Simulation summary

[RPBE at r2SCAN's lattice] α-quartz GeO2 (P3121), Al on Ge's site next to P on Ge's site, charge 0, C1 symmetry: mean P–O distance (defect P to 4 O neighbours) = 1.560 Å, mean Al–O distance (defect Al to 3 O neighbours) = 1.748 Å
[r²SCAN] zircon-type hafnium silicate, P atom occupying a Si lattice site complexed with a Ti atom occupying a Hf lattice site, charge -1, Cs symmetry: mean P–O distance (defect P to 4 O neighbours) = 1.537 Å, total spin moment m_spin = 2 Bohr magnetons